Computed values

We ran r2SCAN+rVV10 on Na2Cd(SO4)2 [C2/c] and found that its electron effective mass is 0.57 m0.